Simulation summary

Crystal, Symmetry, Case, Theory, Result
Sc6Sn2Si, P-62m, "(10-10)-oriented surface, 6.6 Å thick film", PET-OMAD-S (machine-learned potential), γ_surf 1.32 J m⁻²
Fe2Ni7, P-31m, -, r2SCAN, calculated band gap 0.00 eV